{"formula": "La3Pd4Ge4", "sg": "C2/m, #12", "case": "As(Ge) defect (5-fold site), 1 out of 12", "xc": "rev-vdW-DF2", "remark": "doubtful: it includes the strain energy of another functional's geometry", "substitution energy [eV]": -0.34}
{"formula": "Au7Cu2", "sg": "P-62m", "case": "Hg substituting for Au (12-fold site), 1 in 21", "xc": "r²SCAN+rVV10", "remark": "doubtful: it includes the strain energy of another functional's geometry", "substitution energy [eV]": 0.11}
{"formula": "Ca2Ni3P4", "sg": "P-4m2, #115", "case": "Co(Ni) defect (site 1 of 3), 1 out of 12", "xc": "r2SCAN meta-GGA", "substitution energy [eV]": 0.42}
{"formula": "MnCoGe", "sg": "P63/mmc", "case": "W substituting for Ge, 1 in 12", "xc": "SevenNet-l3i5 (machine-learned potential)", "substitution energy [eV]": 0.77}
{"formula": "Pd2Au7CuSn6", "sg": "Pm, #6", "case": "Li(Au) defect (site 6 of 7), 1 out of 14", "xc": "DFT (PBEsol)", "substitution energy [eV]": -1.09}
{"formula": "RaI4", "sg": "P-1, #2", "case": "Br(I) defect (site 2 of 4), 1 out of 24", "xc": "r²SCAN-L", "remark": "doubtful: it includes the strain energy of another functional's geometry", "substitution energy [eV]": -0.43}
{"formula": "TiVPt3Si5", "sg": "P3m1, #156", "case": "Fe(Pt) defect (site 3 of 3), 1 out of 9", "xc": "DFT (PBEsol)", "substitution energy [eV]": -0.37}
{"formula": "Zr5Si4", "sg": "P6_3/mcm, #193", "case": "As(Si) defect (13-fold site), 1 out of 16", "xc": "r2SCAN meta-GGA", "substitution energy [eV]": -0.89}